Calculated properties

Q: What does mTASK give for a 2D form of WSSe [Pnnm] (3-layer slab)?
A: The average electron effective mass is 0.29 m_e.

Task: estimate the r²SCAN+D3(BJ) result for a sheet of Hf2ZrS4Se2 [Cm] (2 layers) (remark: doubtful).
Answer: average electron effective mass 0.45 m_e

Q: What does r2SCAN meta-GGA give for Sc3InSi4O14 [R-3m]?
A: The average electron effective mass is 0.65 m_e.

Task: estimate the BEEF-vdW result for a 2D form of Hf2ZrSnS8 [C2/m] (2-layer slab).
Answer: average electron effective mass 0.39 m_e

Task: estimate the DFT (PBEsol) result for In6AlGa3P10 [C2] (remark: doubtful: it relaxed to a cell whose proportions differ from the given one's by over 8%).
Answer: average electron effective mass 0.08 m_e

Q: What does MS1 give for a 2D form of WMoTe4 [Cmm2] (3-layer slab) (remark: doubtful)?
A: The average electron effective mass is 0.38 m_e.

Task: estimate the DFT (PBEsol) result for Cd2BiSbAs2O10 [P1].
Answer: average electron effective mass 1.25 m_e

Task: estimate the DFT (PBEsol) result for AlGeO3 [P-31m].
Answer: average electron effective mass 0.40 m_e

Task: estimate the mBEEF result for BeHg3TeS3 [Amm2].
Answer: average electron effective mass 0.08 m_e

Task: estimate the optPBE-vdW result for Mg2Nb2O7 [C2/m].
Answer: average electron effective mass 2.04 m_e

Q: What does r2SCAN meta-GGA give for CuSnBiSe3 [P21/m]?
A: The average electron effective mass is 0.47 m_e.

Q: What does rev-vdW-DF2 give for a 2D form of W2S3Te [C2/m] (2-layer slab) (remark: doubtful)?
A: The average electron effective mass is 0.49 m_e.